DFT results

ordered In₀.₂₅Al₀.₇₅As (space group No. 215), point defect F_As, atomically ordered alloy by DD-RSH-CAM (remark: a charge may not be stable) -> (0/2−) level relative to the valence band maximum 2.01 eV, (0/2−) level's depth below the conduction band minimum 0.25 eV